DFT results

We ran GGA-PBEsol on a (100) slab of β-strontium disilicide (4.4 Å film) (remark: doubtful) and found that its DOS near EF (about ±0.2 eV) is 0.618 states/eV per atom.
We ran GGA-PBE on a (100) slab of Co-Fe compound CoFe (space group Cmmm, no. 65) (9.9 Å film) and found that its DOS near EF (about ±0.2 eV) is 1.009 states/eV per atom, its DOS spin polarization near EF is -69.57 % and its highest spin moment of any atom is 2.943 μ_B.
When AgAuSSe (space group R3m, no. 160) is calculated with DFT-LDA, the DOS near EF (about ±0.2 eV) is 0.770 states/eV per atom and the mean Fermi velocity ⟨vF⟩ is 4.897 10⁵ m/s.
We ran revPBE on ordered W0.6Mo0.4 (space group C2/m, no. 12) and found that its DOS near EF (about ±0.2 eV) is 0.507 states/eV per atom.
We ran DFT-LDA on a (10-10) slab of moncheite (platinum ditelluride) (14.0 Å film) and found that its DOS near EF (about ±0.2 eV) is 0.398 states/eV per atom.
When a (100) slab of Ti5C2N3 (space group C2/m, no. 12) (6.7 Å film) is calculated with optB88-vdW (remark: doubtful: the k-mesh, or the interpolation on it, may be too coarse), the DOS near EF (about ±0.2 eV) is 0.313 states/eV per atom.
When hcp hafnium metal is calculated with optB88-vdW, the DOS near EF (about ±0.2 eV) is 0.809 states/eV per atom and the mean Fermi velocity ⟨vF⟩ is 3.935 10⁵ m/s.
When a (11-20) slab of WC-type tantalum monocarbide (10.7 Å film) is calculated with GGA-PBEsol, the DOS near EF (about ±0.2 eV) is 0.614 states/eV per atom.
We ran GGA-PBE on a (100) slab of Mg-Mn-Ir compound MgMn2Ir (space group Ama2, no. 40) (6.7 Å film) (remark: not the ground state) and found that its DOS near EF (about ±0.2 eV) is 1.010 states/eV per atom, its DOS spin polarization near EF is -24.25 % and its highest spin moment of any atom is 3.753 μ_B.
When the (100) surface of CoNiSi2 (space group Pmn21) (4.8 Å film) is calculated with GGA-PBE, the DOS near EF (about ±0.2 eV) is 0.598 states/eV per atom.
We ran GGA-PBEsol on a (311) slab of Pd-Al compound PdAl2 (space group Fm-3m, no. 225) (3.6 Å film) (remark: doubtful) and found that its DOS near EF (about ±0.2 eV) is 0.704 states/eV per atom.
We ran r²SCAN+D3(BJ) on a (111) slab of fcc gold (21.2 Å film) and found that its DOS near EF (about ±0.2 eV) is 0.281 states/eV per atom.
When the Ti-Ag compound Ti2Ag (space group I4/mmm, no. 139) is calculated with DFT-LDA, the DOS near EF (about ±0.2 eV) is 0.737 states/eV per atom and the mean Fermi velocity ⟨vF⟩ is 3.303 10⁵ m/s.
We ran GGA-PBE on a (110) slab of thallium arsenide TlAs (space group F-43m, no. 216) (13.5 Å film) and found that its DOS near EF (about ±0.2 eV) is 0.043 states/eV per atom.
When ordered Ta0.5Nb0.5C (space group P-6m2, no. 187) is calculated with GGA-PBE, the DOS near EF (about ±0.2 eV) is 0.439 states/eV per atom and the mean Fermi velocity ⟨vF⟩ is 6.028 10⁵ m/s.
We ran r2SCAN meta-GGA on a (100) slab of FeB-type hafnium monosilicide (space group Pnma, no. 62) (3.4 Å film) and found that its DOS near EF (about ±0.2 eV) is 0.746 states/eV per atom.
When the Ca-Mg compound CaMg (space group R-3m, no. 166) is calculated with GGA-PBE, the DOS near EF (about ±0.2 eV) is 1.034 states/eV per atom and the mean Fermi velocity ⟨vF⟩ is 4.769 10⁵ m/s.
When the (001) surface of W2C (space group Pbcn) (5.2 Å film) is calculated with r2SCAN meta-GGA (remark: doubtful), the DOS near EF (about ±0.2 eV) is 0.361 states/eV per atom.
We ran DFT-LDA on the (001) surface of K2NiF4-type Ba2RuO4 (space group I4/mmm) (13.3 Å film) and found that its DOS near EF (about ±0.2 eV) is 0.584 states/eV per atom.
We ran GGA-PBEsol on the Pt-Cu-Sn compound PtCuSn2 (space group P-3m1, no. 164) and found that its DOS near EF (about ±0.2 eV) is 0.357 states/eV per atom and its mean Fermi velocity ⟨vF⟩ is 9.475 10⁵ m/s.
When IrRh2Sn (space group I4/mmm) is calculated with GGA-PBE, the DOS near EF (about ±0.2 eV) is 1.185 states/eV per atom and the mean Fermi velocity ⟨vF⟩ is 2.175 10⁵ m/s.
We ran GGA-PBEsol on a (100) slab of In5P3Bi2 (space group I-4m2, no. 119) (6.6 Å film) and found that its DOS near EF (about ±0.2 eV) is 0.171 states/eV per atom.
We ran DFT-LDA on the (11-20) surface of rhombohedral Bi (space group R-3m) (9.2 Å film) (remark: doubtful) and found that its DOS near EF (about ±0.2 eV) is 0.267 states/eV per atom.
When the (11-20) surface of CrNbC2 (space group P-6m2) (8.7 Å film) is calculated with GGA-PBE (remark: doubtful), the DOS near EF (about ±0.2 eV) is 0.746 states/eV per atom.
When a (001) slab of tungsten molybdenum silicide W2MoSi6 (space group Fmmm, no. 69) (6.8 Å film) is calculated with revPBE, the DOS near EF (about ±0.2 eV) is 0.688 states/eV per atom.
When a (010) slab of ordered Ga0.4Al0.6 (space group Immm, no. 71) (4.1 Å film) is calculated with GGA-PBEsol, the DOS near EF (about ±0.2 eV) is 0.582 states/eV per atom.
When a (001) slab of elemental silver (space group Fm-3m, no. 225) (16.0 Å film) is calculated with GGA-PBE, the DOS near EF (about ±0.2 eV) is 0.253 states/eV per atom.
When an ultrathin sheet of copper tin oxide CuSnO2 (space group P4mm, no. 99) (2 layers) is calculated with rev-vdW-DF2 (remark: doubtful), the DOS near EF (about ±0.2 eV) is 0.289 states/eV per atom.
We ran r2SCAN meta-GGA on a (100) slab of IrCoGeSi (space group P21, no. 4) (9.3 Å film) and found that its DOS near EF (about ±0.2 eV) is 0.744 states/eV per atom.
When Ta2CSe (space group Imm2, no. 44) is calculated with GGA-PBEsol, the DOS near EF (about ±0.2 eV) is 0.178 states/eV per atom, the mean Fermi velocity ⟨vF⟩ is 3.605 10⁵ m/s, the G_VRH is 149.6 GPa, the polycrystalline Young's modulus (Hill) is 368.8 GPa, the Voigt-Reuss-Hill Poisson ratio ν_VRH is 0.233 and the polycrystalline longitudinal sound velocity is 5.688 km s⁻¹.
When a slab model of the (001) surface of nickel monosilicide (about 8 Å thick, with Ge for the outermost Si) is calculated with rev-vdW-DF2, the DOS near EF (about ±0.2 eV) is 0.386 states/eV per atom.
When a sheet of HfSnS2Se2 (space group P2/m) (3 layers) is calculated with PBE+D3(BJ) (remark: doubtful), the DOS near EF (about ±0.2 eV) is 0.142 states/eV per atom.